Calculations on AlB2-type MgB2 in P6/mmm with GGA-PBEsol (remark: doubtful) yield a phonon-limited resistivity at 300 K of 5.9 μΩ cm. In experiments on it, the resistivity is 8 μΩ cm (AlB2 type, 273 K).